Relaxed structures from a DFT study of the reaction Si-O + H2 → Si-H + H-O of one molecule with one Si-O bond in amorphous SiO2 of low density

They can include metastable forms, forms that only their symmetry keeps from distorting, and reference structures, such as a clean host or a free molecule. Many lattices were held, and may come from another functional. Learned potentials proposed many of the starting structures, and made any amorphous part.

A cell of the film with the gas or its products, at a minimum along the reaction's path (2 H, 72 O and 36 Si atoms), relaxed in r2SCAN+rVV10:
110
Lattice="12.0063 -0.0987 -0.417 -0.0958 12.1549 0.129 -0.4126 0.1279 12.502" pbc="T T T"
O 10.245 1.162 -0.178
O 7.99 2.514 -0.077
Si 7.677 4.076 -0.064
Si 10.875 10.133 0.068
O 11.898 11.398 0.086
O 1.675 7.044 0.224
O 9.016 4.928 0.319
O 11.758 8.796 0.268
O 7.917 12.048 0.281
Si 0.593 3.488 0.438
O 0.817 1.883 0.467
O 7.283 9.529 0.644
Si 7.179 7.916 0.692
Si 1.34 8.563 0.667
O 6.558 4.337 1.082
O 9.742 10.325 1.208
Si 8.168 10.755 1.235
O 8.59 7.355 1.279
Si 9.205 5.896 1.615
O 5.956 7.506 1.674
O 0.276 4.033 1.909
O 10.756 6.032 2.011
O 1.912 8.707 2.171
Si 6.845 4.491 2.665
O 8.316 5.21 2.804
O 7.758 11.083 2.781
Si 0.053 5.278 2.898
O 1.334 6.253 2.983
Si 5.386 7.015 3.113
O 3.806 7.226 3.198
O 6.892 3.022 3.329
O 5.682 5.424 3.275
Si 2.242 7.568 3.281
O 11.783 4.506 3.912
O 8.669 1.057 3.963
Si 8.399 11.585 4.195
O 6.133 7.834 4.313
O 8.757 8.209 4.434
O 9.75 10.699 4.415
Si 7.702 2.261 4.502
O 11.402 8.565 4.612
O 1.91 8.111 4.767
Si 9.957 9.185 4.976
Si 7.461 7.542 5.187
O 8.562 3.387 5.26
O 7.51 5.926 5.341
Si 11.522 5.026 5.409
O 6.629 1.619 5.527
O 7.494 11.36 5.55
O 10.004 5.514 5.584
Si 0.662 7.976 5.788
Si 8.575 4.855 5.909
O 0.439 6.409 6.121
Si 6.604 0.191 6.284
O 5.031 11.702 6.268
O 9.895 9.207 6.599
O 7.502 8.165 6.701
O -0.228 3.874 6.79
O 3.254 9.813 7.004
O 2.738 0.239 7.113
O 0.97 8.682 7.214
Si 3.838 11.289 7.255
O 8.284 4.673 7.496
Si 8.898 8.367 7.546
O 7.003 0.477 7.846
O 10.85 1.718 7.862
O 9.521 6.915 7.921
Si 2.325 8.966 8.039
O 1.417 2.374 8.109
Si -0.068 3.03 8.131
Si 1.928 0.867 8.374
O 3.068 7.59 8.48
H 5.795 8.591 8.531
Si 8.646 5.753 8.644
O 4.465 11.233 8.744
Si 11.184 0.415 8.789
O 0.512 12.105 8.792
O 8.751 9.109 8.943
O 9.892 11.494 8.867
H 5.787 9.109 9.066
O 7.397 6.504 9.321
O -0.241 4.005 9.394
O 2.05 9.781 9.44
Si 7.041 0.358 9.473
O 2.969 0.918 9.628
Si 8.972 10.468 9.74
O 9.458 4.981 9.789
O 4.908 6.326 9.915
O 7.464 11.018 9.947
Si 3.521 7.103 9.961
Si 4.124 12.091 10.072
O 5.62 0.695 10.212
Si 10.967 4.639 10.165
O 11.457 0.905 10.303
O 8.114 1.29 10.278
Si 6.377 6.277 10.549
O 2.412 6.107 10.56
O -0.201 6.082 10.919
Si 2.737 9.736 10.937
O 3.644 8.392 10.951
O 6.646 4.764 11.067
O 9.694 10.194 11.146
O 3.663 11.041 11.209
O 10.935 3.735 11.503
Si 1.248 5.983 11.646
O 6.544 7.386 11.724
Si 11.338 0.873 11.909
Si 8.278 1.301 11.912
O 1.632 9.686 12.105
O 1.401 4.519 12.35

A cell of the film with the gas or its products, at a minimum along the reaction's path (2 H, 72 O and 36 Si atoms), relaxed in r2SCAN+rVV10:
110
Lattice="12.0063 -0.0987 -0.417 -0.0958 12.1549 0.129 -0.4126 0.1279 12.502" pbc="T T T"
O 10.2 1.292 -0.247
O 7.885 2.501 -0.147
Si 7.516 4.049 -0.035
O 1.951 4.394 0.035
Si 10.867 10.211 0.188
O 1.593 7.025 0.279
O 11.735 8.856 0.301
O 11.844 11.511 0.3
O 7.933 12.039 0.263
O 0.742 1.991 0.364
Si 0.569 3.599 0.363
O 8.831 4.937 0.376
Si 1.301 8.551 0.729
O 7.215 9.526 0.725
Si 7.063 7.915 0.796
O 6.404 4.2 1.128
O 9.688 10.301 1.295
Si 8.121 10.762 1.251
O 8.394 7.314 1.515
O 5.74 7.507 1.65
Si 9.019 5.836 1.726
O 0.063 4.08 1.804
O 10.567 6.003 2.127
O 1.805 8.688 2.259
Si 6.663 4.392 2.709
O 7.68 11.149 2.771
O 8.153 5.061 2.873
Si -0.104 5.244 2.892
O 1.167 6.23 2.991
Si 5.224 6.973 3.101
O 5.52 5.384 3.254
O 3.643 7.16 3.274
O 6.653 2.946 3.421
Si 2.084 7.52 3.351
O 11.711 4.394 3.883
O 8.54 1.085 4.046
Si 8.318 11.61 4.188
O 6.013 7.796 4.253
O 9.677 10.701 4.377
Si 7.463 2.2 4.602
O 8.592 8.213 4.641
O 1.7 8.034 4.838
O 11.223 8.547 4.881
Si 9.781 9.219 5.035
Si 7.227 7.521 5.282
Si 11.341 4.908 5.36
O 9.818 5.385 5.437
O 7.32 5.906 5.424
O 6.392 1.421 5.532
O 8.213 3.33 5.451
O 7.461 11.275 5.536
Si 0.505 7.863 5.916
Si 8.4 4.839 5.973
O 0.239 6.289 6.154
O 11.538 3.659 6.339
O 5.01 11.358 6.317
Si 6.413 12.155 6.434
O 7.013 8.227 6.71
O 9.571 9.525 6.689
H 9.798 10.392 7.089
O 2.572 12.014 7.145
O 3.254 9.456 7.167
Si 3.809 10.96 7.299
O 0.879 8.489 7.361
O 9.09 7.243 7.541
O 8.33 4.762 7.591
O 1.351 2.123 7.674
Si 8.283 8.735 7.705
O 6.939 0.359 7.842
H 7.567 10.037 7.837
O 10.827 1.609 7.901
Si -0.061 2.859 7.999
Si 1.892 0.687 8.173
Si 2.222 8.749 8.217
Si 8.846 5.994 8.521
Si 11.172 0.302 8.811
O 2.866 7.378 8.799
O 4.403 11.057 8.802
O 9.883 11.352 8.812
O 0.483 11.991 8.776
O 0.103 3.779 9.304
O 10.171 5.476 9.253
O 8.944 8.911 9.254
O 2.971 0.933 9.374
Si 7.006 0.266 9.467
O 1.945 9.696 9.53
O 7.782 6.436 9.636
O 5.205 6.664 9.735
Si 8.981 10.393 9.843
Si 11.448 4.773 9.868
O 7.469 10.958 10.011
Si 4.053 12.088 10.002
Si 3.749 7.177 10.149
O 5.572 0.633 10.165
O 8.064 1.247 10.236
O 11.429 0.723 10.337
O 0.56 6.004 10.563
Si 6.522 6.327 10.602
O 3.799 8.59 10.963
Si 2.706 9.788 10.988
O 6.466 4.792 11.124
O 3.097 6.114 11.178
O 3.462 11.202 11.216
O 11.099 4.043 11.282
O 9.732 10.415 11.254
Si 1.62 5.959 11.786
O 6.574 7.393 11.821
Si 11.286 0.906 11.931
Si 8.228 1.31 11.866
O 1.662 9.652 12.203

A cell of the film after the reaction (2 H, 72 O and 36 Si atoms), relaxed in r2SCAN+rVV10:
110
Lattice="12.0063 -0.0987 -0.417 -0.0958 12.1549 0.129 -0.4126 0.1279 12.502" pbc="T T T"
O 10.17 1.271 -0.251
O 7.806 2.439 -0.084
Si 7.361 3.965 0.036
O 1.905 4.381 0.012
Si 10.86 10.13 0.052
O 7.906 11.988 0.15
O 11.794 11.46 0.151
O 8.683 4.896 0.328
O 1.709 7.033 0.301
O 11.784 8.823 0.272
Si 0.564 3.563 0.443
O 0.712 1.954 0.533
Si 6.994 7.893 0.749
Si 1.36 8.563 0.698
O 7.149 9.501 0.65
O 9.647 10.231 1.118
O 6.314 4.168 1.241
Si 8.092 10.726 1.154
O 8.356 7.306 1.411
Si 8.974 5.83 1.639
O 5.72 7.504 1.674
O 0.119 4.121 1.877
O 10.538 6.02 1.951
O 1.895 8.738 2.213
Si 11.862 5.24 2.474
O 7.683 11.177 2.665
Si 6.664 4.429 2.788
O 8.166 5.096 2.858
O 1.119 6.341 3.023
Si 5.265 7.027 3.16
O 3.678 7.168 3.304
Si 2.13 7.584 3.332
O 5.582 5.452 3.387
O 6.631 2.982 3.478
O 11.539 4.576 3.903
O 8.556 1.13 3.953
Si 8.349 11.646 4.077
O 9.721 10.781 4.179
O 6.097 7.9 4.252
Si 7.545 2.255 4.584
O 8.722 8.339 4.598
O 11.318 8.599 4.651
O 1.823 8.153 4.811
Si 9.932 9.374 4.98
Si 7.369 7.702 5.239
O 8.342 3.452 5.302
Si 11.412 5.037 5.438
O 7.484 11.316 5.431
O 7.458 6.09 5.49
O 6.53 1.516 5.601
O 9.911 5.441 5.821
Si 0.566 7.999 5.812
Si 8.412 4.891 6.02
O 0.322 6.432 6.106
Si 6.588 0.039 6.254
O 5.059 11.447 6.267
O 9.982 9.86 6.51
O 7.14 8.52 6.635
O -0.142 3.903 6.766
O 3.326 9.505 7.09
H 10.322 9.331 7.239
O 2.627 12.049 7.162
O 0.891 8.652 7.268
Si 3.876 11.01 7.256
O 8.068 4.583 7.59
O 1.536 2.192 7.729
O 7.02 0.304 7.808
O 10.974 1.81 7.898
O 8.818 7.005 7.865
Si 0.159 2.99 8.029
Si 7.836 8.289 8.087
Si 2.258 8.817 8.114
Si 1.969 0.716 8.209
O 2.858 7.399 8.642
Si 8.67 5.62 8.677
O 8.942 9.267 8.747
Si 11.246 0.495 8.822
O 4.491 11.054 8.755
O 0.521 12.09 8.801
O 9.896 11.656 8.905
H 6.722 8.224 9.027
O 10.064 5.055 9.193
Si 7.05 0.295 9.434
O 3.033 0.881 9.432
O 0.327 3.864 9.377
O 2.014 9.728 9.458
O 5.12 6.494 9.688
Si 9.05 10.533 9.704
Si 11.408 4.657 9.937
O 7.74 6.004 9.919
Si 3.663 7.089 10.02
O 7.518 10.986 9.977
Si 4.13 12.035 9.995
O 5.619 0.635 10.139
O 8.064 1.313 10.213
O 11.531 0.936 10.347
O 0.272 6.069 10.726
Si 6.34 6.137 10.688
O 3.76 8.464 10.892
Si 2.753 9.736 10.93
O 2.9 6.021 10.953
O 9.799 10.168 11.073
O 3.598 11.092 11.191
O 11.075 3.894 11.336
O 6.13 4.642 11.264
Si 8.2 1.306 11.85
Si 1.519 5.952 11.766
O 6.407 7.306 11.806
Si 11.277 0.929 11.936
O 1.682 9.646 12.125

A cell of the film with the gas or its products, at a minimum along the reaction's path (2 H, 72 O and 36 Si atoms), relaxed in r2SCAN+rVV10:
110
Lattice="12.4494 0.5335 -0.5064 0.535 12.3085 0.1234 -0.499 0.114 12.1183" pbc="T T T"
O 7.36 6.557 -0.117
O 11.592 1.986 -0.017
Si 11.553 10.568 0.046
Si 7.756 3.352 0.059
Si 4.245 9.224 0.079
Si 10.748 3.284 0.436
O 9.18 2.88 0.689
O 11.149 6.432 0.665
Si 6.309 5.709 0.799
O 2.888 9.735 0.79
O 10.329 10.137 1.007
O 6.926 4.247 1.127
O 1.194 7.72 1.233
Si 2.023 6.326 1.265
O 5.145 8.613 1.279
O 0.409 10.189 1.503
O 11.445 4.039 1.706
Si 1.663 9.206 1.693
Si 11.97 5.585 1.804
O 1.111 5.181 1.952
O 3.395 6.652 2.074
O 5.983 6.388 2.233
H 8.967 6.505 2.411
Si 4.782 7.458 2.368
Si 10.261 9.923 2.607
H 8.701 6.093 2.972
O 8.712 9.644 3.026
O 11.229 8.71 3.057
O 2.111 9.136 3.234
O 11.716 6.167 3.284
O 10.76 11.257 3.407
O 4.596 8.176 3.794
Si 11.662 7.562 4.108
O 3.94 10.719 4.096
O 6.613 10.96 4.052
Si 3.388 9.192 4.214
Si 7.933 10.079 4.379
O 9.491 0.981 4.814
Si 5.238 11.291 4.856
Si 10.361 11.71 4.911
O 4.665 0.577 5.041
O 0.662 7.319 5.267
O 10.556 7.518 5.289
O 7.475 8.81 5.253
O 8.988 10.924 5.298
O 6.998 1.699 5.558
O 2.898 8.715 5.661
O 9 3.377 5.759
Si 8.587 1.814 5.852
O 11.536 11.355 5.953
Si 5.578 1.274 6.197
O 5.192 10.503 6.279
Si 1.679 7.937 6.37
O 4.809 2.547 6.82
O 7.519 5.325 6.811
Si 10.179 7.098 6.803
Si 7.42 8.526 6.844
O 10.084 5.484 6.909
Si 8.856 4.453 6.955
O 6.182 7.506 7.107
O 2.29 6.718 7.25
O 0.918 9.07 7.233
Si 12.454 10.858 7.171
O 8.826 7.845 7.267
O 8.889 1.268 7.361
O 6.385 12.459 7.477
O 5.164 5.051 7.682
Si 6.412 6.04 7.745
O 7.201 9.871 7.741
Si 5.949 10.901 7.654
O 11.341 7.505 7.825
O 2.893 4.086 7.906
Si 4.455 3.631 7.969
O 0.923 11.546 8.273
O 8.751 3.659 8.364
Si 2.365 5.553 8.38
O 11.564 10.334 8.437
Si 8.642 2.082 8.75
O 0.867 5.341 8.943
O 4.964 10.771 8.917
Si 12.319 6.998 8.999
O 7.178 1.688 9.302
O 6.816 6.318 9.286
O 4.903 3.006 9.405
O 3.318 6.036 9.601
Si 12.352 9.755 9.745
O 9.785 1.789 9.82
Si 1.349 11.727 9.846
O 0.639 7.815 9.963
O 2.911 12.129 9.966
Si 5.808 1.869 10.152
Si 4.435 11.601 10.204
O 4.91 0.533 10.309
O 11.589 6.42 10.286
O -0.146 0.476 10.496
O 9.043 6.636 10.611
O 1.093 10.284 10.562
Si 7.552 6.029 10.674
Si 10.899 1.162 10.792
O 7.545 4.417 10.889
O 11.319 9.599 10.982
Si 3.322 6.483 11.14
O 3.482 8.1 11.182
O 10.308 4.433 11.311
Si 10.393 6.044 11.255
O 10.801 12.079 11.42
O 4.45 10.584 11.463
O 6.293 2.277 11.651
O 1.945 6.018 11.877
O 4.499 5.727 11.964

A cell of the film after the reaction (2 H, 72 O and 36 Si atoms), relaxed in r2SCAN+rVV10:
110
Lattice="12.4494 0.5335 -0.5064 0.535 12.3085 0.1234 -0.499 0.114 12.1183" pbc="T T T"
O 11.599 1.88 -0.114
O 5.056 5.659 -0.096
O 7.433 6.595 -0.115
Si 11.628 10.465 -0.007
Si 7.824 3.379 0.078
Si 4.24 9.208 0.079
Si 10.825 3.202 0.396
O 9.246 2.881 0.691
O 11.26 6.326 0.705
Si 6.386 5.76 0.825
O 2.901 9.652 0.853
O 10.483 9.875 0.965
O 7.016 4.3 1.147
O 5.219 8.596 1.216
O 1.208 7.66 1.328
Si 2.084 6.299 1.385
O 0.455 10.175 1.471
O 11.581 3.911 1.664
Si 12.063 5.465 1.843
Si 1.664 9.158 1.751
O 1.215 5.125 2.079
O 3.465 6.677 2.164
H 8.604 8.395 2.214
O 6.078 6.463 2.263
Si 4.847 7.517 2.38
Si 10.534 9.524 2.551
O 9.308 8.501 2.864
H 7.747 10.18 2.9
O 11.807 8.681 3.096
O 11.73 6.032 3.315
O 2.082 9.132 3.297
O 10.569 10.945 3.358
O 4.647 8.366 3.73
Si 11.92 7.427 4.124
Si 3.366 9.231 4.254
Si 7.552 10.231 4.34
O 3.719 10.82 4.263
O 6.337 11.287 4.453
O 9.358 0.785 4.745
Si 10.218 11.5 4.842
O 7.15 8.845 5.081
Si 4.895 11.463 5.142
O 8.831 10.752 5.217
O 0.938 6.957 5.299
O 10.816 7.554 5.298
O 4.299 0.742 5.355
O 6.878 1.561 5.484
O 8.884 3.238 5.665
O 2.986 8.619 5.682
Si 8.473 1.669 5.772
O 11.416 11.2 5.89
Si 5.51 1.296 6.306
Si 1.791 7.81 6.383
O 4.855 10.603 6.521
O 9.985 5.434 6.627
Si 10.153 7.047 6.678
Si 7.326 8.506 6.654
Si 8.81 4.356 6.835
O 7.439 5.193 6.822
O 8.775 7.842 6.931
O 4.999 2.651 6.992
O 6.168 7.444 7.057
O 0.849 8.936 7.073
Si 12.42 10.737 7.06
O 8.768 1.174 7.304
O 2.445 6.729 7.386
O 6.357 12.443 7.54
O 7.137 9.843 7.572
Si 5.908 10.885 7.719
Si 6.453 6.034 7.784
O 5.155 5.126 7.92
O 11.111 7.334 7.937
O 2.921 4.044 7.958
Si 4.495 3.676 8.123
O 0.925 11.418 8.145
O 8.851 3.586 8.269
Si 2.366 5.5 8.434
O 11.593 10.237 8.378
Si 8.623 2.026 8.686
O 0.809 5.276 8.808
Si 12.271 6.896 8.955
O 5.138 10.704 9.111
O 7.156 1.735 9.309
O 7.003 6.394 9.265
O 4.883 3.046 9.569
O 9.77 1.658 9.735
O 3.244 5.914 9.725
Si 1.377 11.624 9.716
O 0.656 7.707 9.816
O 2.933 12.08 9.84
Si 5.82 1.888 10.226
Si -0.018 9.128 10.16
O 11.718 6.343 10.34
Si 4.449 11.613 10.254
O -0.167 0.318 10.391
O 4.891 0.569 10.388
O 1.203 10.168 10.435
Si 10.888 1.038 10.707
Si 7.653 6.057 10.689
O 9.159 6.627 10.683
O 7.594 4.442 10.896
O 11.456 9.515 10.931
Si 3.331 6.465 11.214
O 3.474 8.089 11.173
O 10.38 4.368 11.288
Si 10.5 5.978 11.286
O 10.785 11.965 11.38
O 4.372 10.64 11.54
O 6.365 2.285 11.708
O 1.99 5.995 11.999

A cell of the film with the gas or its products, at a minimum along the reaction's path (2 H, 72 O and 36 Si atoms), relaxed in r2SCAN+rVV10:
110
Lattice="12.0063 -0.0987 -0.417 -0.0958 12.1549 0.129 -0.4126 0.1279 12.502" pbc="T T T"
O 10.145 1.186 -0.291
O 7.873 2.509 -0.154
Si 7.539 4.068 -0.114
Si 10.764 10.108 0.024
O 11.776 11.381 0.042
O 1.583 7.001 0.218
O 11.649 8.767 0.197
O 7.837 12.039 0.209
O 8.873 4.926 0.279
O 0.715 1.852 0.42
Si 0.537 3.463 0.427
Si 1.23 8.523 0.638
O 7.191 9.519 0.617
Si 7.086 7.908 0.691
O 6.415 4.306 1.03
O 9.643 10.307 1.175
Si 8.073 10.756 1.183
O 8.476 7.33 1.317
Si 9.073 5.852 1.607
O 5.832 7.508 1.638
H 4.586 10.421 1.629
O 0.152 3.976 1.892
O 10.624 5.961 2.017
O 1.75 8.679 2.16
H 4.327 10.31 2.318
Si 6.685 4.461 2.617
O 7.647 11.111 2.715
O 8.173 5.139 2.772
Si -0.063 5.22 2.884
O 1.209 6.21 2.954
Si 5.253 7.018 3.075
O 5.547 5.426 3.226
O 3.67 7.222 3.162
O 6.687 2.992 3.285
Si 2.1 7.536 3.26
O 8.512 1.077 3.932
O 11.709 4.441 3.903
Si 8.286 11.6 4.131
O 5.991 7.851 4.272
O 9.648 10.725 4.324
O 8.616 8.237 4.415
Si 7.485 2.235 4.467
O 11.263 8.578 4.604
O 1.76 8.067 4.748
Si 9.82 9.225 4.933
Si 7.313 7.569 5.16
O 8.283 3.369 5.273
O 7.349 5.953 5.312
O 6.407 1.524 5.444
Si 11.359 4.999 5.366
O 9.827 5.457 5.436
O 7.398 11.321 5.484
Si 0.508 7.958 5.769
Si 8.398 4.856 5.859
O 0.246 6.397 6.096
Si 6.467 0.104 6.218
O 4.939 11.515 6.227
O 11.571 3.798 6.397
O 9.725 9.314 6.551
O 7.353 8.192 6.676
O 3.217 9.582 7.037
O 2.513 12.139 7.124
O 0.837 8.641 7.202
Si 3.754 11.088 7.217
O 8.19 4.726 7.464
Si 8.769 8.41 7.481
O 6.876 0.427 7.771
O 10.748 1.667 7.813
O 1.307 2.208 7.774
O 9.469 6.972 7.765
Si -0.125 2.927 8.033
Si 2.183 8.848 8.063
Si 1.805 0.729 8.19
Si 8.707 5.785 8.568
O 2.817 7.445 8.581
Si 11.079 0.362 8.736
O 4.367 11.122 8.714
O 0.38 12.02 8.704
O 9.763 11.469 8.841
O 8.621 9.089 8.911
Si 6.909 0.334 9.401
O 2.853 0.881 9.432
O -0.068 3.783 9.393
O 7.55 6.508 9.412
O 1.923 9.737 9.421
O 9.677 4.996 9.558
O 5.005 6.521 9.724
Si 8.837 10.448 9.71
O 7.33 11.002 9.906
Si 11.135 4.586 10.037
Si 3.544 7.102 9.993
Si 3.991 12.069 9.973
O 5.479 0.688 10.113
O 11.396 0.847 10.243
O 7.977 1.281 10.198
Si 6.393 6.312 10.505
O 0.056 5.985 10.721
O 2.706 6.01 10.826
O 3.624 8.453 10.902
Si 2.636 9.738 10.906
O 6.513 4.775 11.017
O 9.559 10.171 11.115
O 3.489 11.094 11.161
O 10.948 3.799 11.437
Si 1.36 5.909 11.688
O 6.492 7.377 11.722
Si 11.239 0.852 11.844
Si 8.169 1.301 11.828
O 1.553 9.638 12.091
O 1.408 4.465 12.439

A cell of the film with the gas or its products, at a minimum along the reaction's path (2 H, 72 O and 36 Si atoms), relaxed in r2SCAN+rVV10:
110
Lattice="12.0063 -0.0987 -0.417 -0.0958 12.1549 0.129 -0.4126 0.1279 12.502" pbc="T T T"
O 10.226 1.223 -0.204
O 7.951 2.539 -0.057
Si 7.618 4.098 -0.027
O 1.906 4.365 0.027
Si 10.835 10.138 0.103
O 11.85 11.409 0.105
O 1.651 7.032 0.275
O 11.728 8.801 0.266
O 7.922 12.07 0.301
O 8.954 4.958 0.36
O 0.798 1.878 0.496
Si 0.62 3.489 0.51
Si 1.309 8.555 0.698
O 7.277 9.55 0.707
Si 7.172 7.94 0.776
O 6.495 4.343 1.117
O 9.73 10.341 1.27
Si 8.159 10.787 1.274
O 8.561 7.362 1.402
Si 9.158 5.883 1.688
O 5.915 7.542 1.721
O 0.231 3.999 1.976
O 10.709 5.989 2.096
O 1.838 8.707 2.219
Si 6.77 4.494 2.702
O 7.731 11.141 2.806
O 8.26 5.171 2.854
Si 0.023 5.249 2.962
O 1.295 6.239 3.018
Si 5.336 7.049 3.157
O 3.753 7.252 3.238
O 5.632 5.458 3.311
Si 2.182 7.568 3.325
O 6.776 3.026 3.369
O 8.602 1.11 4.013
O 11.8 4.482 3.988
Si 8.372 11.634 4.22
O 6.073 7.882 4.354
O 9.734 10.759 4.417
Si 7.58 2.272 4.549
O 8.699 8.274 4.502
O 11.343 8.611 4.704
O 1.836 8.101 4.81
Si 9.902 9.259 5.028
Si 7.396 7.6 5.24
O 8.386 3.407 5.347
O 7.44 5.984 5.385
O 6.502 1.569 5.53
Si 11.452 5.036 5.453
O 9.921 5.499 5.526
O 7.486 11.362 5.575
Si 0.6 7.993 5.85
Si 8.49 4.893 5.937
O 0.343 6.432 6.186
Si 6.555 0.15 6.306
O 5.025 11.567 6.308
O 11.659 3.829 6.481
O 9.797 9.35 6.646
O 7.427 8.217 6.758
O 3.351 9.591 7.118
O 2.581 12.127 7.207
O 0.951 8.684 7.272
Si 3.851 11.111 7.298
O 8.273 4.761 7.54
Si 8.836 8.445 7.571
O 1.377 2.204 7.831
O 6.962 0.476 7.858
O 10.818 1.68 7.875
O 9.547 7.012 7.856
Si -0.046 2.934 8.101
Si 2.297 8.874 8.137
Si 1.872 0.728 8.266
Si 8.796 5.812 8.65
O 2.901 7.465 8.671
Si 11.143 0.383 8.814
O 4.468 11.165 8.794
O 0.443 12.028 8.791
O 9.827 11.49 8.934
O 8.652 9.127 8.994
Si 6.982 0.383 9.488
O 2.919 0.896 9.507
O 0.021 3.772 9.473
O 7.647 6.526 9.508
O 2.051 9.782 9.484
O 9.778 5.015 9.62
H 11.363 8.311 9.714
O 5.099 6.554 9.804
Si 8.889 10.479 9.801
H -0.351 9.037 9.853
O 7.388 11.047 9.998
Si 11.23 4.593 10.106
Si 3.635 7.127 10.081
Si 4.073 12.106 10.052
O 5.549 0.746 10.191
O 11.461 0.886 10.316
O 8.054 1.321 10.29
Si 6.481 6.338 10.593
O 0.16 5.987 10.776
O 2.808 6.031 10.919
O 3.714 8.479 10.988
Si 2.735 9.771 10.983
O 6.591 4.801 11.104
O 9.599 10.2 11.213
O 3.587 11.126 11.243
O 11.034 3.828 11.517
Si 1.45 5.929 11.762
O 6.578 7.406 11.808
Si 11.315 0.885 11.918
Si 8.249 1.333 11.92
O 1.637 9.67 12.154

A cell of the film after the reaction (2 H, 72 O and 36 Si atoms), relaxed in r2SCAN+rVV10:
110
Lattice="12.0063 -0.0987 -0.417 -0.0958 12.1549 0.129 -0.4126 0.1279 12.502" pbc="T T T"
O 10.233 1.18 -0.321
O 7.99 2.557 -0.17
Si 7.614 4.105 -0.101
O 1.769 4.464 -0.005
Si 10.881 10.162 0.059
O 11.889 11.432 0.091
O 1.689 7.133 0.213
O 11.834 8.869 0.233
O 8.94 4.985 0.276
O 7.93 12.08 0.286
O 0.821 1.886 0.407
O 2.478 9.663 0.356
Si 0.553 3.483 0.453
O 7.277 9.558 0.702
Si 7.176 7.946 0.755
Si 1.363 8.552 0.897
H 3.206 9.883 0.955
O 6.524 4.29 1.083
O 9.752 10.335 1.207
Si 8.183 10.79 1.245
O 8.573 7.367 1.363
Si 9.176 5.884 1.614
O 5.924 7.526 1.704
O 0.126 3.881 1.946
O 10.745 5.986 1.981
O 1.655 8.51 2.469
Si 6.834 4.442 2.659
O 8.31 5.153 2.794
O 7.776 11.127 2.785
Si -0.034 5.146 2.921
O 1.346 5.981 3.016
Si 5.355 6.979 3.125
O 3.76 7.128 3.175
O 6.876 2.969 3.317
O 5.686 5.396 3.268
Si 2.186 7.311 3.41
O 11.617 4.449 3.945
O 8.687 1.05 4.026
Si 8.418 11.573 4.216
O 6.046 7.836 4.332
O 8.677 8.185 4.443
O 9.751 10.649 4.401
Si 7.657 2.224 4.521
O 11.346 8.446 4.574
O 1.889 7.774 4.915
Si 9.921 9.125 4.957
Si 7.373 7.546 5.213
O 8.429 3.38 5.322
Si 11.32 4.976 5.432
O 7.357 5.927 5.372
O 6.568 1.549 5.502
O 9.824 5.53 5.548
O 7.499 11.313 5.55
Si 0.555 7.84 5.825
Si 8.42 4.856 5.942
O 0.254 6.312 6.242
O 5.001 11.622 6.171
Si 6.557 0.119 6.256
O 11.489 3.72 6.392
O 9.871 9.167 6.579
O 7.449 8.176 6.723
O 3.279 9.685 6.802
O 2.655 0.106 6.929
Si 3.788 11.183 7.128
O 0.895 8.658 7.161
O 8.16 4.696 7.535
Si 8.866 8.354 7.54
O 6.926 0.387 7.825
O 10.75 1.701 7.916
O 1.303 2.307 7.868
O 9.482 6.898 7.902
Si 2.311 8.932 7.883
Si -0.156 2.98 8.106
Si 1.851 0.809 8.158
O 2.946 7.543 8.448
O 4.409 11.171 8.627
O 0.433 12.073 8.643
Si 8.615 5.759 8.665
Si 11.155 0.367 8.755
O 8.742 9.083 8.947
O 9.847 11.466 8.877
O 2.105 9.929 9.12
O 2.929 0.952 9.37
O -0.171 3.954 9.393
O 7.411 6.535 9.393
Si 6.939 0.273 9.455
O 9.504 4.966 9.735
Si 8.937 10.44 9.751
O 4.892 6.62 9.944
Si 3.982 12.043 9.929
Si 3.396 7.181 9.968
O 7.421 10.961 9.96
Si 11.014 4.634 10.127
O 5.502 0.567 10.177
O 7.99 1.254 10.23
O 11.54 0.822 10.255
O 2.463 6.039 10.632
Si 6.335 6.375 10.581
Si 2.321 9.849 10.776
O -0.158 6.077 10.902
O 3.23 8.487 10.912
H 0.866 9.823 11.027
O 6.508 4.837 11.08
O 3.323 11.12 11.082
O 9.678 10.182 11.155
O 10.94 3.751 11.477
Si 1.262 6.01 11.693
Si 11.344 0.88 11.847
Si 8.246 1.316 11.844
O 6.563 7.442 11.781
